Simulation summary

We ran r2SCAN on HSE06 geometries on Be at the B position complexed with C at the N position (Be(B)–C(N)) in zinc blende BN (charge -1, spin 1/2, about C3v symmetry, nucleus: B with 4 N at 1.56 to 1.57 Å, 2.85 Å from the atom with the most spin, mean of 3 alike) and found that its quadrupole coupling eQVzz/h of ¹¹B is -0.11 MHz and its net spin on the atom (in its Voronoi cell) is -0.002 electrons.